First-principles data

Compound; Symmetry; System; Functional; Remark; Result
In5Al2As7; I-4m2, No. 119; zinc incorporated on the indium sublattice (site 1 of 3), 1 in 10; HSE06; doubtful: it includes the strain energy of another functional's geometry; energy of substitution 0.85 eV
In2GaTe3; I4/mmm, No. 139; -; PET-OMAD-S (machine-learned potential); -; mean atomic volume 27.6 Å^3/atom
In8Te2Se3S3; Cm, No. 8; 2D slab, 2 layers; LDA; doubtful; electron affinity χ 4.72 eV
2H-NbTe2; P63/mmc; sheet, 2 layers; r2SCAN+D3(BJ); -; WF 5.23 eV